Within DFT-r2SCAN, SrPd₆SiAs₃ (P-6m2) is found to have a heat of formation of -0.62 eV per atom.

La2TiVN5 (Cmc21) was studied in DFT-r2SCAN, where its heat of formation equals -1.55 eV per atom.